Calculated properties

sX-LDA run on NaBeP [P4/nmm, no. 129], (100) face, film thickness 13.1 Å finished: ionization energy = 4.05 eV
PET-MAD-S 1.6 (machine-learned potential) run on Sc8As4SbPSe2 [C2/m, no. 12] finished: ΔE_f = -1.63 eV atom⁻¹
BLYP run on Rb2NaIrCl6 [P-3m1, no. 164], (11-20) face, film thickness 10.5 Å finished: theoretical minimum vertical band gap = 1.728 eV
optPBE-vdW run on Mg2AuAl [Fmmm, no. 69] finished: cell volume per atom = 18.4 Å³/atom
HSE06 run on MgB2GeO6 [R-3, no. 148] finished: theoretical largest gap near E_F = 6.661 eV, theoretical HOMO-LUMO energy gap ΔE_HL = 6.661 eV
PBEsol run on Ba2MgAu3Ge4 [P-4m2, no. 115], bismuth substitutional on germanium (BiGe) (site 1 of 3), 1 of 16 replaced finished: D(E) averaged from about 0.4 eV below to about 0.4 eV above E_F = 0.366 states/eV per atom
HSE12 run on Ba2FeNbO6 [P4/mmm, no. 123] (remark: not the ground state) finished: maximum local spin moment = 4.217 μ_B
HSE06 run on TiPt2Al, (110) film, about 8 Å thick, with Sn for the outermost Al finished: D(E) averaged from about 0.2 eV below to about 0.2 eV above E_F = 0.430 states/eV per atom
PET-OMat-S (machine-learned potential) run on Sc3CuZn3Si2 [P-62m], (10-10) surface, 22.1 Å film finished: surface energy σ = 1.54 J m-2
mBEEF run on Ta3Au [P4/mmm, no. 123], (110) face, film thickness 7.1 Å finished: D(E) averaged from about 0.2 eV below to about 0.2 eV above E_F = 0.945 states/eV per atom
HISS run on Y2V2O7 [C2/m, no. 12], (110) face, film thickness 16.0 Å finished: total magnetic moment per atom = 0.18 Bohr magnetons per atom
HSE06 run on NiAu7 [Fm-3m, no. 225] (remark: doubtful) finished: D(E) averaged from about 0.4 eV below to about 0.4 eV above E_F = 0.284 states/eV per atom
r²SCAN run on Ta4SiC2 [Cmcm, no. 63] finished: lattice parameter along the a axis = 3.283 Å, cell length b = 10.39 Å, lattice parameter c = 11.02 Å
r²SCAN run on Hf2Ga2Al [Fdd2, no. 43] finished: D(E) averaged from about 0.2 eV below to about 0.2 eV above E_F = 0.470 states/eV per atom
HISS run on Cr2Ag2SbS6 [C2/m], Nb substituting for Cr, 1 in 6 finished: theoretical largest gap near E_F = 0.748 eV, theoretical HOMO-LUMO energy gap ΔE_HL = 0.748 eV, total spin moment m_s of the cell = 14 μ_B, maximum local spin moment = 2.962 μ_B
LDA run on Hf2WTiC4 [R3m, no. 160], (11-20) face, film thickness 7.9 Å finished: work function = 3.79 eV
r²SCAN+SOC run on Pb10S9Se [C2/m], neutral S vacancy (site 1 of 5), 40-atom cell, from the pure elements (remark: doubtful: it includes the strain energy of another functional's geometry) finished: formation energy = 2.11 eV
r²SCAN+rVV10 run on Mg4Co [I4/m, no. 87], neutral magnesium self-interstitial (Mg_i), 60-atom simulation cell finished: D(E) averaged from about 0.4 eV below to about 0.4 eV above E_F = 0.443 states/eV per atom, electron spin polarization in an energy window around E_F = -28.87 %, total spin moment m_s of the cell = 12.19 μ_B, maximum local spin moment = 1.575 μ_B
mBEEF run on TiNbCo2Pt2Al2 [C222] finished: D(E) averaged from about 0.4 eV below to about 0.4 eV above E_F = 0.534 states/eV per atom, electron spin polarization in an energy window around E_F = 6.78 %, maximum local spin moment = 1.309 μ_B
r²SCAN run on CsCuZrSe3 [Cmcm, no. 63], neutral zirconium vacancy (VZr), 36-atom simulation cell (remark: doubtful: the moment doesn't fit the electron count, so bands are partly filled on this k-mesh) finished: total spin moment m_s of the cell = 0.667 μ_B, maximum local spin moment = 0.065 μ_B
r²SCAN run on Hf2NbSb [P4/mmm], Zr substituting for Nb, 1 in 8 finished: substitution energy = 0.02 eV
HISS run on Co3Al4 [R3m, no. 160], (11-20) face, film thickness 4.1 Å (remark: doubtful: it includes the strain energy of another functional's geometry) finished: surface energy σ = 1.46 J m-2
MACE-MPA-0 (machine-learned potential) run on VRu3Si2 [P4/mmm] (remark: without LO-TO splitting) finished: top zone-centre optical mode = 397 cm-1
r²SCAN run on FeCo2Al4 [I4/mmm, no. 139], neutral cobalt antisite on the aluminum site (CoAl), 28-atom cell, chemical potentials of the pure elements (remark: doubtful: it includes the strain energy of another functional's geometry) finished: formation energy = 1.60 eV
PBEsol run on Y2RuCo [Fm-3m, no. 225], (110) face, film thickness 11.8 Å finished: surface energy σ = 1.66 J m-2
vdW-DF2 run on Mg2SeI2, sulfur substitutional on selenium (SSe) in a sheet, 1 of 7 replaced finished: ionization energy = 6.42 eV
TASK run on chalcopyrite CuBSe2, (110) face, film thickness 3.7 Å finished: ionization energy = 5.64 eV
r²SCAN run on Mg5ZnIn2 [C2/m], Sn substituting for In, 1 in 8 finished: lattice parameter along the a axis = 6.258 Å, cell length b = 6.265 Å, lattice parameter c = 9.288 Å, average bond length at the dopant site (12 nearest neighbors) = 3.175 Å, relative variation of the volume per atom = 0.253 %
mBEEF run on In2HfSiO7 [Cm, no. 8] finished: average electron effective mass = 0.45 m₀
LDA run on Cd6SSe5 [Cmmm, no. 65], (100) face, film thickness 8.4 Å finished: work function = 5.45 eV
r²SCAN run on Au3Ag2 [I4/mmm, no. 139], (110) face, film thickness 6.1 Å finished: nearest-neighbor distance averaged over all atoms = 2.861 Å, distance between the top and bottom atomic planes of the slab = 4.150 Å, shortest interatomic distance d_min = 2.838 Å
mBEEF run on NbW2S5Te [Cm, no. 8] finished: D(E) averaged from about 0.2 eV below to about 0.2 eV above E_F = 0.338 states/eV per atom